Calculated properties

Formula, Space group, Case, Theory, Result
Ti3PtZn2, P-3m1, -, DFT-PBEsol, density of states within about 0.2 eV of the Fermi level 1.109 states/eV per atom; elastic constant C11 227.2 GPa; elastic constant C12 134.6 GPa; elastic constant C13 84.56 GPa; elastic constant C33 262.5 GPa; elastic constant C44 22.41 GPa
CoAlF6, R-3, -, r2SCAN+SOC, "density of states within about 0.2 eV of the Fermi level 0.633 states/eV per atom; largest spin moment on one atom 3.259 μB; largest orbital moment on one atom, in size 0.194 μB"
Co2FePd5, I4/mmm, -, BEEF-vdW, density of states within about 0.2 eV of the Fermi level 1.047 states/eV per atom; spin polarisation near the Fermi level -75.76 %; largest spin moment on one atom 3.260 μB
Ba2InSi3, Cm, -, BEEF-vdW, density of states within about 0.2 eV of the Fermi level 0.326 states/eV per atom
BaPdSnSi2, I4mm, -, rev-vdW-DF2, density of states within about 0.2 eV of the Fermi level 0.374 states/eV per atom
PtPdNi2Si2, P4mm, -, SCAN, density of states within about 0.2 eV of the Fermi level 0.162 states/eV per atom
MoWSi2C4, P3m1, -, HISS, density of states within about 0.2 eV of the Fermi level 0.246 states/eV per atom
SrPt3P, I4mm, -, DFT-r2SCAN, "density of states within about 0.2 eV of the Fermi level 0.693 states/eV per atom; Drude plasma energy (mean over directions) 3.733 eV; Drude plasma energy (in the basal plane) 3.497 eV; Drude plasma energy (along c) 4.166 eV; resistivity times mean free path, ρλ (mean over directions) 12.79 10⁻¹⁶ Ω m²; resistivity times mean free path, ρλ (in the basal plane) 14.54 10⁻¹⁶ Ω m²"
La2ZrN3, P-3m1, -, DFT-PBEsol, density of states within about 0.2 eV of the Fermi level 0.240 states/eV per atom; shear modulus (Hill average) 95.65 GPa; Young's modulus (Hill average) 241.6 GPa; elastic constant C11 268.6 GPa; elastic constant C12 92.35 GPa; elastic constant C13 122.5 GPa
CsCl-type CoGa, -, "+3% biaxial strain in the (111) plane, other dimensions held", DFT-HSE06, "density of states within about 0.2 eV of the Fermi level 0.300 states/eV per atom; mean Fermi velocity 3.740 10⁵ m/s; energy relative to the unstrained cell 28.09 meV/atom; mean in-plane stress, positive in tension 12.03 GPa"
SrAlPt2Ga4, Amm2, on the lattice of SrMgPt2Ga4, OFR2, density of states within about 0.2 eV of the Fermi level 0.378 states/eV per atom
MgZrNi2, Amm2, -, DFT-r2SCAN, "density of states within about 0.2 eV of the Fermi level 0.659 states/eV per atom; Drude plasma energy (mean over directions) 3.944 eV; resistivity times mean free path, ρλ (mean over directions) 13.32 10⁻¹⁶ Ω m²"